amorphous In-Ga-Zn oxide (In:Ga:Zn = 1:4:1), O atom (bonded to 2 In and 1 Ga; 3.74 Å from the defect) at an O vacancy (charge +2; the missing O was bonded to 1 In and 2 Ga; nearest metals Ga at 2.1 Å, In at 2.1 Å, Ga at 2.6 Å, Ga at 3.0 Å and In at 3.5 Å)
functional: DFT (r2SCAN)
remark: not checked against measurements; a learned potential made the glass; without the cell's charged background, about 0.2 eV higher per unit of positive charge; with the core hole its sign may differ
O 1s XPS binding energy shift (initial-state approximation) referenced to the mean of all O sites in the defect-free film: 0.44 eV
O 1s binding energy shift without final-state effects, relative to the same atom in the absence of the defect: 0.42 eV

amorphous oxide of In and Zn in the atomic ratio 2:1, O atom (bonded to 3 In and 1 Zn; 3.70 Å from the defect) at an O vacancy (charge +2; the missing O was bonded to 3 In and 1 Zn; nearest metals In at 2.0 Å, Zn at 2.4 Å, In at 2.5 Å, In at 2.6 Å and Zn at 3.2 Å)
functional: DFT (r2SCAN)
remark: not checked against measurements; a learned potential made the glass; without the cell's charged background, about 0.2 eV higher per unit of positive charge; with the core hole its sign may differ
O 1s XPS binding energy shift (initial-state approximation) referenced to the mean of all O sites in the defect-free film: 0.08 eV
O 1s binding energy shift without final-state effects, relative to the same atom in the absence of the defect: -0.26 eV

amorphous Ga2O3, O atom (bonded to 3 Ga; 3.00 Å from the defect) at interstitial H (charge +1; as a hydroxyl; nearest metals Ga at 2.4 Å, Ga at 2.5 Å, Ga at 2.7 Å, Ga at 3.0 Å and Ga at 3.5 Å)
functional: DFT (r2SCAN)
remark: not checked against measurements; a learned potential made the glass; includes a lasting rearrangement of the glass; without the cell's charged background, about 0.2 eV higher per unit of positive charge; with the core hole its sign may differ
O 1s XPS binding energy shift (initial-state approximation) referenced to the mean of all O sites in the defect-free film: 0.03 eV
O 1s binding energy shift without final-state effects, relative to the same atom in the absence of the defect: 0.02 eV

amorphous oxide of Ga and Zn in the atomic ratio 1:5, O atom (neighbours Ga at 1.84 Å (which has 4 O), Zn at 1.93 Å (4 O), Zn at 2.03 Å (5 O), Zn at 2.04 Å (4 O); 3.05 Å from the defect) at interstitial H (charge -1; as H on metal; nearest metals Zn at 1.7 Å, Zn at 1.8 Å, Zn at 2.9 Å, Zn at 3.0 Å and Ga at 3.1 Å)
functional: DFT (r2SCAN)
remark: not checked against measurements; a learned potential made the glass; usually not the lowest form at this charge; without the cell's charged background, about 0.2 eV higher per unit of positive charge; with the core hole its sign may differ
O 1s XPS binding energy shift (initial-state approximation) referenced to the mean of all O sites in the defect-free film: -0.03 eV
O 1s binding energy shift without final-state effects, relative to the same atom in the absence of the defect: 0.43 eV

amorphous oxide of Ga and Zn in the atomic ratio 1:1, O atom (bonded to 2 Ga and 1 Zn; 2.33 Å from the defect) at interstitial H (charge -1; as a hydroxyl; nearest metals Ga at 2.4 Å, Ga at 2.6 Å, Zn at 2.7 Å, Ga at 2.8 Å and Ga at 2.8 Å)
functional: DFT (r2SCAN)
remark: not checked against measurements; a learned potential made the glass; metals trap two of the electrons; without the cell's charged background, about 0.2 eV higher per unit of positive charge; with the core hole its sign may differ
O 1s XPS binding energy shift (initial-state approximation) referenced to the mean of all O sites in the defect-free film: -0.46 eV
O 1s binding energy shift without final-state effects, relative to the same atom in the absence of the defect: -0.10 eV

a-InGaZnO (In:Ga:Zn = 1:1:2), O atom (bonded to 1 In and 3 Zn; 2.98 Å from the defect) at an O vacancy holding two H (charge +2; as one H on metal and a hydroxyl; the missing O was bonded to 1 Ga and 2 Zn; nearest metals Ga at 1.9 Å, Zn at 2.0 Å, Zn at 2.5 Å, Ga at 3.3 Å and Zn at 3.4 Å)
functional: DFT (r2SCAN)
remark: not checked against measurements; a learned potential made the glass; without the cell's charged background, about 0.2 eV higher per unit of positive charge; with the core hole its sign may differ
O 1s XPS binding energy shift (initial-state approximation) referenced to the mean of all O sites in the defect-free film: 0.64 eV
O 1s binding energy shift without final-state effects, relative to the same atom in the absence of the defect: 0.72 eV

amorphous oxide of Ga and Zn in the atomic ratio 5:1, O atom (bonded to 2 Ga and 1 Zn; 3.16 Å from the defect) at interstitial H (charge -1; as H on metal; nearest metals Ga at 1.7 Å, Zn at 1.7 Å, Ga at 3.0 Å, Ga at 3.1 Å and Ga at 3.2 Å)
functional: DFT (r2SCAN)
remark: not checked against measurements; a learned potential made the glass; usually not the lowest form at this charge; includes a lasting rearrangement of the glass; without the cell's charged background, about 0.2 eV higher per unit of positive charge; with the core hole its sign may differ
O 1s XPS binding energy shift (initial-state approximation) referenced to the mean of all O sites in the defect-free film: -0.10 eV
O 1s binding energy shift without final-state effects, relative to the same atom in the absence of the defect: -0.19 eV

amorphous oxide of In and Zn in the atomic ratio 5:1, O atom (bonded to 3 In and 1 Zn; 3.85 Å from the defect) at interstitial H (charge -1; as a hydroxyl; nearest metals In at 2.6 Å, In at 2.7 Å, In at 2.7 Å, In at 3.0 Å and In at 3.1 Å)
functional: DFT (r2SCAN)
remark: not checked against measurements; a learned potential made the glass; it may ionize in a larger cell; metals trap two of the electrons, and in HSE06 such forms are almost never as stable as charge +1; includes a lasting rearrangement of the glass; without the cell's charged background, about 0.2 eV higher per unit of positive charge; with the core hole its sign may differ
O 1s XPS binding energy shift (initial-state approximation) referenced to the mean of all O sites in the defect-free film: -0.14 eV
O 1s binding energy shift without final-state effects, relative to the same atom in the absence of the defect: -0.05 eV

am-InGaZnO4, O atom (bonded to 1 In, 2 Ga and 1 Zn; 2.81 Å from the defect) at an O vacancy holding one H (charge -1; as H on metal; the missing O was bonded to 1 In, 1 Ga and 1 Zn; nearest metals Ga at 1.7 Å, Zn at 1.7 Å, In at 2.4 Å, Ga at 2.6 Å and In at 2.9 Å)
functional: DFT (r2SCAN)
remark: not checked against measurements; a learned potential made the glass; it may ionize in a larger cell; metals trap two of the electrons, and in HSE06 such forms are almost never as stable as charge +1; without the cell's charged background, about 0.2 eV higher per unit of positive charge; with the core hole its sign may differ
O 1s XPS binding energy shift (initial-state approximation) referenced to the mean of all O sites in the defect-free film: 0.08 eV
O 1s binding energy shift without final-state effects, relative to the same atom in the absence of the defect: -0.15 eV

amorphous In-Ga-Zn oxide (In:Ga:Zn = 2:1:2), O atom (bonded to 3 In; 3.03 Å from the defect) at an O vacancy holding one H (charge +1; as H on metal; the missing O was bonded to 2 Ga and 1 Zn; nearest metals Ga at 1.7 Å, Zn at 2.1 Å, Ga at 2.8 Å, Zn at 2.9 Å and In at 3.4 Å)
functional: DFT (r2SCAN)
remark: not checked against measurements; a learned potential made the glass; includes a lasting rearrangement of the glass; without the cell's charged background, about 0.2 eV higher per unit of positive charge; with the core hole its sign may differ
O 1s XPS binding energy shift (initial-state approximation) referenced to the mean of all O sites in the defect-free film: -0.13 eV
O 1s binding energy shift without final-state effects, relative to the same atom in the absence of the defect: 0.36 eV

amorphous In-Ga-Zn oxide (In:Ga:Zn = 3:2:1), O atom (bonded to 3 In and 1 Zn; 3.92 Å from the defect) at interstitial H (charge -1; as H on metal; nearest metals Zn at 1.7 Å, In at 1.8 Å, In at 2.6 Å, In at 3.3 Å and Ga at 3.7 Å)
functional: DFT (r2SCAN)
remark: not checked against measurements; a learned potential made the glass; usually not the lowest form at this charge; without the cell's charged background, about 0.2 eV higher per unit of positive charge; with the core hole its sign may differ
O 1s XPS binding energy shift (initial-state approximation) referenced to the mean of all O sites in the defect-free film: -0.66 eV
O 1s binding energy shift without final-state effects, relative to the same atom in the absence of the defect: 0.09 eV

amorphous oxide of In and Ga in the atomic ratio 1:5, O atom (bonded to 3 Ga; to 2 Ga without the defect; 3.98 Å from the defect) at an O vacancy holding two H (charge +2; as one H on metal and a hydroxyl; the missing O was bonded to 1 In and 2 Ga; nearest metals Ga at 1.8 Å, Ga at 1.9 Å, In at 2.5 Å, Ga at 3.2 Å and Ga at 3.6 Å)
functional: DFT (r2SCAN)
remark: not checked against measurements; a learned potential made the glass; without the cell's charged background, about 0.2 eV higher per unit of positive charge; with the core hole its sign may differ
O 1s XPS binding energy shift (initial-state approximation) referenced to the mean of all O sites in the defect-free film: -0.84 eV
O 1s binding energy shift without final-state effects, relative to the same atom in the absence of the defect: 0.65 eV

amorphous Ga-Zn oxide (Ga:Zn = 1:2), O atom (bonded to 3 Zn; 3.87 Å from the defect) at interstitial H (charge -1; as H on metal; nearest metals Zn at 1.6 Å, Zn at 1.7 Å, Zn at 2.0 Å, Zn at 2.7 Å and Zn at 3.4 Å)
functional: DFT (r2SCAN)
remark: not checked against measurements; a learned potential made the glass; usually not the lowest form at this charge; without the cell's charged background, about 0.2 eV higher per unit of positive charge; with the core hole its sign may differ
O 1s XPS binding energy shift (initial-state approximation) referenced to the mean of all O sites in the defect-free film: -0.58 eV
O 1s binding energy shift without final-state effects, relative to the same atom in the absence of the defect: -0.09 eV

amorphous oxide of In and Ga in the atomic ratio 3:1, O atom (bonded to 4 In; 2.29 Å from the defect) at an O vacancy holding two H (charge +2; as one H on metal and a hydroxyl; the missing O was bonded to 3 In and 1 Ga; nearest metals In at 2.1 Å, Ga at 2.2 Å, In at 2.2 Å, In at 2.5 Å and In at 3.4 Å)
functional: DFT (r2SCAN)
remark: not checked against measurements; a learned potential made the glass; without the cell's charged background, about 0.2 eV higher per unit of positive charge; with the core hole its sign may differ
O 1s XPS binding energy shift (initial-state approximation) referenced to the mean of all O sites in the defect-free film: 0.34 eV
O 1s binding energy shift without final-state effects, relative to the same atom in the absence of the defect: 0.21 eV

amorphous oxide of Ga and Zn in the atomic ratio 2:1, O atom (bonded to 3 Ga; to 2 Ga and 1 Zn without the defect; 2.40 Å from the defect) at an O vacancy (charge +2; the missing O was bonded to 2 Ga and 1 Zn; nearest metals Ga at 1.9 Å, Ga at 2.0 Å, Zn at 2.0 Å, Zn at 3.2 Å and Ga at 3.3 Å)
functional: DFT (r2SCAN)
remark: not checked against measurements; a learned potential made the glass; includes a lasting rearrangement of the glass; without the cell's charged background, about 0.2 eV higher per unit of positive charge; with the core hole its sign may differ
O 1s XPS binding energy shift (initial-state approximation) referenced to the mean of all O sites in the defect-free film: 0.46 eV
O 1s binding energy shift without final-state effects, relative to the same atom in the absence of the defect: 0.35 eV

a-InGaZnO (In:Ga:Zn = 4:1:1), O atom (bonded to 3 In; 3.08 Å from the defect) at an O vacancy with one H 3.7 Å away (charge -1; as H on metal; the missing O was bonded to 4 In; the metals nearest to the vacant site are Ga at 1.7 Å, In at 1.7 Å, In at 1.8 Å, In at 3.2 Å and Zn at 3.6 Å)
functional: DFT (r2SCAN)
remark: not checked against measurements; a learned potential made the glass; it may ionize in a larger cell; metals trap two of the electrons, and in HSE06 such forms are almost never as stable as charge +1; without the cell's charged background, about 0.2 eV higher per unit of positive charge; with the core hole its sign may differ
O 1s XPS binding energy shift (initial-state approximation) referenced to the mean of all O sites in the defect-free film: 0.29 eV
O 1s binding energy shift without final-state effects, relative to the same atom in the absence of the defect: 0.06 eV

amorphous In-Ga oxide (In:Ga = 2:1), O atom (bonded to 4 In; 2.59 Å from the defect) at an O vacancy holding two H (charge 0; as two H on metals; the missing O was bonded to 4 In; nearest metals In at 2.2 Å, In at 2.2 Å, In at 2.3 Å, In at 2.4 Å and Ga at 3.7 Å)
functional: DFT (r2SCAN)
remark: not checked against measurements; a learned potential made the glass; with the core hole its sign may differ
O 1s XPS binding energy shift (initial-state approximation) referenced to the mean of all O sites in the defect-free film: -0.30 eV
O 1s binding energy shift without final-state effects, relative to the same atom in the absence of the defect: -0.03 eV

amorphous In-Zn oxide (In:Zn = 1:5), O atom (bonded to 2 In and 2 Zn; 3.40 Å from the defect) at an O vacancy (charge 0; the missing O was bonded to 4 Zn; nearest metals Zn at 1.6 Å, Zn at 1.7 Å, Zn at 1.8 Å, Zn at 2.0 Å and Zn at 3.4 Å)
functional: DFT (r2SCAN)
remark: not checked against measurements; a learned potential made the glass; with the core hole its sign may differ
O 1s XPS binding energy shift (initial-state approximation) referenced to the mean of all O sites in the defect-free film: 0.24 eV
O 1s binding energy shift without final-state effects, relative to the same atom in the absence of the defect: 0.06 eV

a-InGaZnO (In:Ga:Zn = 1:1:4), O atom (bonded to 1 In and 3 Zn; 3.27 Å from the defect) at interstitial H (charge +1; as a hydroxyl; nearest metals Zn at 2.4 Å, Zn at 2.4 Å, Zn at 2.4 Å, Zn at 2.6 Å and In at 2.7 Å)
functional: DFT (r2SCAN)
remark: not checked against measurements; a learned potential made the glass; includes a lasting rearrangement of the glass; without the cell's charged background, about 0.2 eV higher per unit of positive charge; with the core hole its sign may differ
O 1s XPS binding energy shift (initial-state approximation) referenced to the mean of all O sites in the defect-free film: -0.33 eV
O 1s binding energy shift without final-state effects, relative to the same atom in the absence of the defect: -0.01 eV

a-InGaZnO (In:Ga:Zn = 1:2:1), O atom (bonded to 1 In and 2 Ga; 3.77 Å from the defect) at an O vacancy holding two H (charge 0; as two H on metals; the missing O was bonded to 2 Ga and 1 Zn; nearest metals Zn at 1.7 Å, Ga at 1.9 Å, Ga at 2.1 Å, Ga at 3.1 Å and Zn at 3.3 Å)
functional: DFT (r2SCAN)
remark: not checked against measurements; a learned potential made the glass; with the core hole its sign may differ
O 1s XPS binding energy shift (initial-state approximation) referenced to the mean of all O sites in the defect-free film: -0.51 eV
O 1s binding energy shift without final-state effects, relative to the same atom in the absence of the defect: -0.06 eV

amorphous In-Ga-Zn oxide (In:Ga:Zn = 2:1:1), O atom (neighbours Ga at 1.84 Å (which has 4 O), Ga at 1.90 Å (4 O), In at 2.14 Å (5 O); 2.1 Å from the defect) at an O vacancy (charge +2; the missing O was bonded to 1 In, 2 Ga and 1 Zn; nearest metals In at 1.9 Å, Ga at 2.2 Å, Zn at 2.2 Å, Ga at 2.3 Å and Zn at 2.9 Å)
functional: DFT (r2SCAN)
remark: not checked against measurements; a learned potential made the glass; without the cell's charged background, about 0.2 eV higher per unit of positive charge; with the core hole its sign may differ
O 1s XPS binding energy shift (initial-state approximation) referenced to the mean of all O sites in the defect-free film: 0.53 eV
O 1s binding energy shift without final-state effects, relative to the same atom in the absence of the defect: 0.71 eV

amorphous oxide of In and Zn in the atomic ratio 1:3, O atom (bonded to 1 In and 3 Zn; 2.92 Å from the defect) at two interstitial H from a split H2 (charge 0; as one H on metal and a hydroxyl; the metals nearest to either H are Zn at 1.6 Å, Zn at 2.3 Å, Zn at 2.4 Å, Zn at 2.4 Å and Zn at 2.6 Å)
functional: DFT (r2SCAN)
remark: not checked against measurements; a learned potential made the glass; with the core hole its sign may differ
O 1s XPS binding energy shift (initial-state approximation) referenced to the mean of all O sites in the defect-free film: 0.84 eV
O 1s binding energy shift without final-state effects, relative to the same atom in the absence of the defect: -0.08 eV

amorphous In-Ga-Zn oxide (In:Ga:Zn = 1:3:6), O atom (bonded to 2 Ga and 2 Zn; 2.62 Å from the defect) at an O vacancy holding one H (charge +1; as H on metal; the missing O was bonded to 1 Ga and 3 Zn; nearest metals Ga at 1.8 Å, Zn at 2.0 Å, Zn at 2.3 Å, Zn at 2.8 Å and Ga at 3.4 Å)
functional: DFT (r2SCAN)
remark: not checked against measurements; a learned potential made the glass; without the cell's charged background, about 0.2 eV higher per unit of positive charge; with the core hole its sign may differ
O 1s XPS binding energy shift (initial-state approximation) referenced to the mean of all O sites in the defect-free film: 0.14 eV
O 1s binding energy shift without final-state effects, relative to the same atom in the absence of the defect: 0.18 eV

amorphous In-Ga-Zn oxide (In:Ga:Zn = 2:1:3), O atom (bonded to 1 In and 3 Zn; 3.43 Å from the defect) at an O vacancy holding one H (charge +1; as H on metal; the missing O was bonded to 3 In and 1 Zn; nearest metals In at 2.0 Å, Zn at 2.3 Å, In at 2.4 Å, In at 2.5 Å and Zn at 2.8 Å)
functional: DFT (r2SCAN)
remark: not checked against measurements; a learned potential made the glass; without the cell's charged background, about 0.2 eV higher per unit of positive charge; with the core hole its sign may differ
O 1s XPS binding energy shift (initial-state approximation) referenced to the mean of all O sites in the defect-free film: 0.46 eV
O 1s binding energy shift without final-state effects, relative to the same atom in the absence of the defect: 0.23 eV

amorphous oxide of In and Ga in the atomic ratio 1:2, O atom (bonded to 2 In and 1 Ga; 2.82 Å from the defect) at interstitial H (charge -1; as H on metal; nearest metals Ga at 1.8 Å, In at 2.1 Å, In at 2.4 Å, In at 3.3 Å and Ga at 3.5 Å)
functional: DFT (r2SCAN)
remark: not checked against measurements; a learned potential made the glass; usually not the lowest form at this charge; includes a lasting rearrangement of the glass; without the cell's charged background, about 0.2 eV higher per unit of positive charge; with the core hole its sign may differ
O 1s XPS binding energy shift (initial-state approximation) referenced to the mean of all O sites in the defect-free film: -0.24 eV
O 1s binding energy shift without final-state effects, relative to the same atom in the absence of the defect: 0.38 eV

amorphous oxide of In and Ga in the atomic ratio 1:1, O atom (bonded to 2 In and 1 Ga; 3.93 Å from the defect) at interstitial H (charge -1; as H on metal; nearest metals In at 1.8 Å, Ga at 2.9 Å, Ga at 3.0 Å, Ga at 3.2 Å and Ga at 3.3 Å)
functional: DFT (r2SCAN)
remark: not checked against measurements; a learned potential made the glass; usually not the lowest form at this charge; without the cell's charged background, about 0.2 eV higher per unit of positive charge; with the core hole its sign may differ
O 1s XPS binding energy shift (initial-state approximation) referenced to the mean of all O sites in the defect-free film: 0.32 eV
O 1s binding energy shift without final-state effects, relative to the same atom in the absence of the defect: 0.04 eV

a-InGaZnO (In:Ga:Zn = 2:3:1), O atom (neighbours Zn at 1.96 Å (which has 4 O), In at 2.06 Å (5 O), In at 2.10 Å (5 O); 2.63 Å from the defect) at an O vacancy (charge 0; the missing O was bonded to 2 Ga and 1 Zn; nearest metals Ga at 1.5 Å, Zn at 1.8 Å, In at 2.5 Å, Ga at 3.0 Å and Zn at 3.2 Å)
functional: DFT (r2SCAN)
remark: not checked against measurements; a learned potential made the glass; with the core hole its sign may differ
O 1s XPS binding energy shift (initial-state approximation) referenced to the mean of all O sites in the defect-free film: -0.74 eV
O 1s binding energy shift without final-state effects, relative to the same atom in the absence of the defect: -0.49 eV

a-InGaZnO (In:Ga:Zn = 5:1:6), O atom (bonded to 1 Ga and 3 Zn; to 1 Ga and 2 Zn without the defect; 2.56 Å from the defect) at an O vacancy holding one H (charge -1; as H on metal; the missing O was bonded to 1 In, 1 Ga and 2 Zn; nearest metals Ga at 1.5 Å, Zn at 1.9 Å, In at 2.0 Å, Zn at 2.7 Å and Zn at 2.8 Å)
functional: DFT (r2SCAN)
remark: not checked against measurements; a learned potential made the glass; it may ionize in a larger cell; metals trap two of the electrons, and in HSE06 such forms are almost never as stable as charge +1; without the cell's charged background, about 0.2 eV higher per unit of positive charge; with the core hole its sign may differ
O 1s XPS binding energy shift (initial-state approximation) referenced to the mean of all O sites in the defect-free film: 0.12 eV
O 1s binding energy shift without final-state effects, relative to the same atom in the absence of the defect: 0.33 eV

a-InGaZnO (In:Ga:Zn = 10:1:1), O atom (bonded to 3 In; 3.19 Å from the defect) at an O vacancy (charge 0; the missing O was bonded to 3 In and 1 Ga; nearest metals Ga at 1.7 Å, In at 1.9 Å, In at 2.4 Å, In at 2.9 Å and In at 3.5 Å)
functional: DFT (r2SCAN)
remark: not checked against measurements; a learned potential made the glass; with the core hole its sign may differ
O 1s XPS binding energy shift (initial-state approximation) referenced to the mean of all O sites in the defect-free film: -0.12 eV
O 1s binding energy shift without final-state effects, relative to the same atom in the absence of the defect: 0.18 eV